First-principles data

Q: What does PET-OMAD-S (machine-learned potential) give for AlInP2 in Cm, No. 8?
A: The heat of formation is -0.37 eV per atom.

Q: What does rVV10 give for BiSb3SSeTe4 in Cm?
A: The heat of formation is -0.18 eV per atom.